InBN₂ [P3m1, trigonal] / HSE06 / theoretical band gap 1.90 eV
SnC₂O₄ [C2/c, monoclinic], ε_biax = -1% in the (001) plane / GLLB-SC / theoretical smallest direct gap 3.868 eV
Nb2Ti3V4 [P-3m1], +1% biaxial strain in the (0001) plane / HSE06 / DOS within ~0.2 eV of E_F 0.658 states/eV per atom / elastic strain energy 2.875 meV/atom / avg. in-plane stress (+ = tension) 2.938 GPa
MgScAlTe₄ [I4̄, tetragonal], ε_[110] = +0.5%, uniaxial / PBEsol / atomic volume 33.4 Å³ per atom
SrCaO2 [R-3m], +2% biaxial strain in the (0001) plane / PBEsol / electron effective mass m* 0.53 mₑ
VCu [Pm3̄m, cubic] / HSE12 / atomic volume 12.7 Å³ per atom
PbGe₄SiN₈ [I4̄, tetragonal], ε_[001] = +1.6%, uniaxial / HSE06 / lattice constant a 6.840 Å / c 7.073 Å / D_calc 6.401 g/cm^3 / mean distance to the closest neighbouring atom 1.818 Å / shortest bond length from Ge to its first coordination sphere 1.801 Å / longest Ge bond length in the first coordination shell 1.910 Å
Ru₂CuAl₆ [C2/c, monoclinic] / MACE-MPA-0 (machine-learned potential) / v_t (polycrystal) 2.661 km s⁻¹ / Debye temperature derived from elastic moduli 348.3 K
Li₂US₃ [C2/m, monoclinic] / HSE06 (remark: doubtful: it includes the strain energy of another functional's geometry) / E_form -1.70 eV/atom
CuCd2ScTe4 [I-42m] / HSE03 / atomic volume 33.1 Å³ per atom
ZrWCSi [R3m, rhombohedral] / MACE-MPA-0 (machine-learned potential) / Voigt–Reuss–Hill shear modulus 58.12 GPa / E_Hill 151.4 GPa / second-order elastic constant C11 237.1 GPa / second-order elastic constant C12 91.35 GPa / second-order elastic constant C13 92.52 GPa / second-order elastic constant C33 152.4 GPa
Na₂AlH₅ [P4/mmm, tetragonal] / r²SCAN+rVV10 / optical absorption threshold at 10 per micron 5.372 eV / 589 nm reflectivity 7.724 % / refractive index n (λ = 589 nm) 1.770 / k (589 nm) 0.000 / refractive index n (λ = 193 nm) 2.533 / k (193 nm) 0.781
SrYAgSe₃ [Cmcm, orthorhombic], ε_biax = +0.5% in the (100) plane / PBEsol / theoretical smallest direct gap 1.495 eV
Ge₂Sn₂S₃Te [Cm, monoclinic] / PBEsol / theoretical smallest direct gap 0.271 eV
KRhSe₂ [R3̄m, rhombohedral] / PBEsol / atomic volume 22.3 Å³ per atom
CaFe5 [P6/mmm] / PBEsol+SOC / net magnetization 1.92 Bohr magnetons per atom